[r2SCAN+D3(BJ)] cubic perovskite SrTiO3, +4.5% biaxial strain in the (001) plane, other dimensions held: strain energy Es = 60.87 meV atom⁻¹, average in-plane stress (tensile positive) = 16.29 GPa
[GGA-PBEsol] monoclinic ordered In0.5Ga0.5AlO3 (#8), +3% biaxial strain in the (010) plane: strain energy Es = 19.19 meV atom⁻¹, average in-plane stress (tensile positive) = 9.450 GPa